First-principles data

C2H6N2O in P21/c by r2SCAN+rVV10 → effective electron mass at 15° to the a* axis 0.73 m_e, m_e* at 15° from c 0.79 m_e, m_e*[010] 1.9 m_e
Am3 Ce5 N8 in R-3m by r²SCAN → ΔE_f -1.55 eV per atom
Bi6 Ca1 O20 V4 in P-1 by HSE06 → computed energy band gap 3.98 eV
I1 Ir1 K1 O6 in P312 by HSE06 → computed energy band gap 1.65 eV